crystal & symmetry & system & measured & theory & theoretical band gap [eV] \\
\hline
boron nitride & Fmm2 & -1.2% isotropic strain within the (010) plane & unstrained BN (hexagonal (h-BN), P63/mmc): band gap = 5.8 eV (reflection) & HSE06@PBE & 4.68 \\